formula, space group, theory, G [GPa], Young's modulus [GPa], ν, mass density [g/cm3], bulk modulus (K) [GPa], elastic anisotropy (universal index)
CaLa5Y6, C2/m, DFT-r2SCAN, 19.3, 47.7, 0.23, 4.88, 30.0, 1.8